At the r²SCAN level, A15 Nb3Si in Pm-3n shows a mean energy of a set of vacancies of 1.92 eV.

According to r²SCAN, TaNb₂Si₂ in P4/mbm has a mean energy of a set of vacancies of 1.51 eV.

At the r²SCAN level, CaCu in Cmcm shows a mean energy of a set of vacancies of 1.16 eV.

According to r²SCAN, ZrNi₂Si₂ in I4/mmm has a mean energy of a set of vacancies of 1.80 eV.

At the r²SCAN level, Co3Pb5Si in C2/m shows a mean energy of a set of vacancies of 0.72 eV.

At the r²SCAN level, Ca₃Ga₃Al in C2/m shows a mean energy of a set of vacancies of 1.34 eV.

At the r²SCAN level, CaMg₄Zn in Pmma shows a mean energy of a set of vacancies of 0.87 eV.

According to r²SCAN, TaAl2 in Pnma has a mean energy of a set of vacancies of 1.57 eV.

According to r²SCAN, Zr₂Ni₃Al₅ in R3m has a mean energy of a set of vacancies of 0.57 eV.

According to r²SCAN, Tc₃Fe₁₃ in Amm2 has a mean energy of a set of vacancies of 1.94 eV.

According to r²SCAN, Cu3AuGa in Pnma has a mean energy of a set of vacancies of 0.55 eV.

At the r²SCAN level, FePt₅ in Cmmm shows a mean energy of a set of vacancies of 0.97 eV.

According to r²SCAN, B2 YZn has a mean energy of a set of vacancies of 1.50 eV.

According to r²SCAN, Fe₂Ga₃ in I4/mmm has a mean energy of a set of vacancies of 0.31 eV.

According to r²SCAN, CaPb₇ in Fm-3m has a mean energy of a set of vacancies of 0.25 eV.

According to r²SCAN, La₂InSi₂ in Pbam has a mean energy of a set of vacancies of 1.47 eV.

At the r²SCAN level, Mn₂FeGa₃ in Cmce shows a mean energy of a set of vacancies of 1.16 eV.

According to r²SCAN, LaY2Ga4 in Immm has a mean energy of a set of vacancies of 2.13 eV.

According to r²SCAN, Sr₃Au₂ in R-3 has a mean energy of a set of vacancies of 0.45 eV.

According to r²SCAN, CaMgZn in Amm2 has a mean energy of a set of vacancies of 0.88 eV.

According to r²SCAN, MoPd₂ in Immm has a mean energy of a set of vacancies of 1.94 eV.

According to r²SCAN, CsCl-type NiGa has a mean energy of a set of vacancies of 0.06 eV.

At the r²SCAN level, Er₄Ni₃Ge in Pmm2 shows a mean energy of a set of vacancies of 1.51 eV.

According to r2SCAN+rVV10, AgSb in Pmma has a mean energy of a set of vacancies of 0.58 eV.

At the r²SCAN level, GdPd₅ in Cmmm shows a mean energy of a set of vacancies of 1.33 eV.

According to r²SCAN, fcc metallic lead has a mean energy of a set of vacancies of 0.42 eV.

According to r²SCAN, Sc4Ag3Al in P4/mmm has a mean energy of a set of vacancies of 1.34 eV.

According to PBEsol, Zr₄TaAl₃ in I4/mcm has a mean energy of a set of vacancies of 2.52 eV.

According to r²SCAN, MnAu2 in I4/mmm has a mean energy of a set of vacancies of 1.03 eV.

According to r²SCAN, CoZnSb₂ in P-3m1 has a mean energy of a set of vacancies of 0.96 eV.

According to r²SCAN, Hf₄NbC₅ in R-3m (remark: sensitive to the supercell) has a mean energy of a set of vacancies of 3.23 eV.

At the r²SCAN level, Mn₄FeAl₅ in P4/mmm shows a mean energy of a set of vacancies of 1.24 eV.